Task: estimate the transition-state theory on rev-vdW-DF2//r2SCAN+rVV10 result for the reaction Hf(NMe2)4 → Hf(NMe2)3* + NMe2* (Hf(NMe2)4 = tetrakis(dimethylamido)hafnium) at a full inhibitor layer of pyridine (bound by pyridine → pyridine*; 2.5 per nm²) on bare Ru(0001) slab (1.57 nm² cell, gas at 10 Pa) (remark: not checked against measurements; from a constrained structure, not a true saddle; the final products' energy is unknown; with estimated vibrations).
Answer: common logarithm of the net per-site reaction rate in s⁻¹ at 150 °C, competition from other reactions ignored -25.1, common logarithm of the net per-site reaction rate in s⁻¹ at 250 °C, competition from other reactions ignored -21.6 and common logarithm of the net per-site reaction rate in s⁻¹ at 350 °C, competition from other reactions ignored -19.2